DFT results

A Ni-for-Si substitution in zinc-blende Si₀.₅Ge₀.₅ (ordered compound, not a random alloy, M_tot(q = +1) = 1 μB, M_tot(q = 0) = 2 μB) was studied in r²SCAN (remark: the same atoms are lower as another defect; the spin is unsure), where its mass-weighted displacement ΔQ between the charge states (+1/0) equals 1.35 amu^½ Å and its largest displacement of an atom between the charge states (+1/0) equals 0.06 Å.

Within HISS, Na on Hf's site in monoclinic HfO2 [P21/c] (net spin 1 μB at charge 0 and 0 μB at charge -1, in a metastable form at charge -1) is found to have a mass-weighted displacement ΔQ between the charge states (0/-1) of 5.30 amu^½ Å and a largest displacement of an atom between the charge states (0/-1) of 0.73 Å.